{"compound": "Ba2MgAs2", "space_group": "Cmc2_1, No. 36", "method": "r2SCAN+rVV10", "effective hole mass parallel to a [mₑ]": 0.36, "hole effective mass along b [mₑ]": 1.2, "effective mass of holes in the c direction [mₑ]": 1.4}